Calculated properties

| Compound | Space group | System | Theory | Remark | Substitution energy [eV] |
|---|---|---|---|---|---|
| Au₂Pd₃Cr | C2/m, #12 | point defect Mo(Cr), 1/6 substitution | MACE-MPA-0 (machine-learned potential) | not the ground state | 0.1 |